Computed values

Calculations on MgLaCoAl2 intermetallic (P4/mmm) with SevenNet-l3i5 (machine-learned potential) yield a G_H of 31.20 GPa, an E_VRH of 82.39 GPa, a C11 of 171.3 GPa, a C12 of 32.34 GPa, a C13 of 28.59 GPa and a C33 of 166.6 GPa. Calculations on CdI2-type hafnium diselenide with LDA (remark: doubtful: the gap is so narrow that the bands may be crossed or inverted) yield a calculated band-gap energy of 0.03 eV. As measured, it has a band gap of 1.1 eV.